First-principles data

Q: What does r²SCAN+rVV10 give for monoclinic cerium plutonium iodide CePu<sub>2</sub>I<sub>6</sub> in C2/m, No. 12?
A: The magnetisation is 0.46 T and the spin polarisation at Fermi level is 100 %.

Q: What does r²SCAN+U give for CoTiV4O12 in C2?
A: The magnetisation is 0.048 T.